{"compound": "BaScSn", "space_group": "P4/nmm", "method": "HSE06", "elastic stiffness coefficient c33 [GPa]": 39.10, "elastic stiffness coefficient c44 [GPa]": 15.30, "νH": 0.286, "longitudinal acoustic velocity (polycrystalline average) [km s⁻¹]": 3.420, "isotropic aggregate VS [km s⁻¹]": 1.871, "θD from the mean sound velocity [K]": 191.3}
{"compound": "Sr2AgO4", "space_group": "I4/mmm", "method": "PBEsol", "elastic stiffness coefficient c33 [GPa]": 244.7, "elastic stiffness coefficient c44 [GPa]": 51.11, "νH": 0.283, "longitudinal acoustic velocity (polycrystalline average) [km s⁻¹]": 5.781, "isotropic aggregate VS [km s⁻¹]": 3.180, "θD from the mean sound velocity [K]": 435.6}
{"compound": "Rb2AsCl5", "space_group": "I4mm", "method": "PBEsol", "elastic stiffness coefficient c33 [GPa]": 19.62, "elastic stiffness coefficient c44 [GPa]": 7.87, "νH": 0.258, "longitudinal acoustic velocity (polycrystalline average) [km s⁻¹]": 2.708, "isotropic aggregate VS [km s⁻¹]": 1.548, "θD from the mean sound velocity [K]": 163.8}
{"compound": "HfAgGa", "space_group": "P-6m2", "method": "HSE06", "elastic stiffness coefficient c33 [GPa]": 200.6, "elastic stiffness coefficient c44 [GPa]": 66.01, "highest Γ-point phonon frequency of the simulation cell [cm⁻¹]": 215.2, "νH": 0.267, "longitudinal acoustic velocity (polycrystalline average) [km s⁻¹]": 4.421, "isotropic aggregate VS [km s⁻¹]": 2.493}